Computed values

1. unsupported (100) nanosheet comprising 10 cationic layers of t-Hf0.5Zr0.5O2 (P42/nmc), indices defined for lattice constants 3.6, 3.6, 5.2 Å, hafnium and zirconium occupying alternate planes, nothing adsorbed: r²SCAN+rVV10 (remark: not checked against measurements; it may have no barrier to the lower form; only metastable) mean bond length of O bound to 2 cations (at the surface) 2.06 Å, mean Bader charge of O bound to 2 cations (at the surface) -1.26 e, mean bond length of O bound to 3 cations (at the surface) 2.16 Å, mean Bader charge of O bound to 3 cations (at the surface) -1.31 e
2. MoOCl4* → MoOCl3* + Cl* on Mo(110) precovered with 10.7 Si/nm², simulation cell of 1.12 nm² in the surface plane: rev-vdW-DF2 Mo-Cl distance in the transition state (breaking bond) 2.99 Å, magnitude of the transition state's imaginary frequency (rigid slab) 46 cm-1, net Bader charge on the adsorbate in the transition state -2.02 e, zero-point correction to the forward barrier -0.01 eV